Simulation summary

We ran PBEsol on Ca1 Mg2 P2 (#164) and found that its ΔEf is -0.98 eV atom⁻¹.

We ran r2SCAN on Fe2Al3 (P-3m1) (remark: not the ground state) and found that its ΔEf is -0.17 eV atom⁻¹.

When ordered Zn₀.₄Cd₀.₆Te (#119) is calculated with vdW-DF2, the ΔEf is -0.46 eV atom⁻¹.

We ran PBEsol on ordered LaPtSb₀.₇₅As₀.₂₅ (#44) and found that its ΔEf is -1.19 eV atom⁻¹.

When SrRu2BGe2 (P4/mmm) is calculated with r2SCAN, the ΔEf is -0.48 eV atom⁻¹.

When C1 Ga1 Hf1 W1 (#164) is calculated with PBEsol, the ΔEf is -0.41 eV atom⁻¹.

When ordered In₀.₆Ga₀.₂Al₀.₂As (#160) is calculated with r²SCAN+D4 (remark: doubtful: it includes the strain energy of another functional's geometry), the ΔEf is -0.41 eV atom⁻¹.

We ran MACE-MPA-0 (machine-learned potential) on Ge2 Pd1 Y1 Zn1 (#119) and found that its ΔEf is -0.65 eV atom⁻¹.

We ran LDA on Al1 La2 Y1 (#123) and found that its ΔEf is -0.08 eV atom⁻¹.

When Ca2 Mg1 Pt2 (#71) is calculated with revTPSS, the ΔEf is -0.75 eV atom⁻¹.

We ran optB86b-vdW on N1 Pt1 V3 (#47) (remark: doubtful: it includes the strain energy of another functional's geometry) and found that its ΔEf is -0.82 eV atom⁻¹.

When CaGaAlS4 (P4/nbm) is calculated with PET-OMAD-S (machine-learned potential), the ΔEf is -1.28 eV atom⁻¹.

When Mg1 Mo1 N2 (#194) is calculated with r2SCAN, the ΔEf is -1.07 eV atom⁻¹.

When Cu1 K1 Se1 (#63) is calculated with PBEsol, the ΔEf is -0.60 eV atom⁻¹.

We ran r²SCAN+SOC on ordered Zr₂In₀.₅Al₀.₅ (#187) and found that its ΔEf is -0.37 eV atom⁻¹.

We ran PBEsol on Ca1 Ge3 Rh1 (#107) and found that its ΔEf is -0.59 eV atom⁻¹.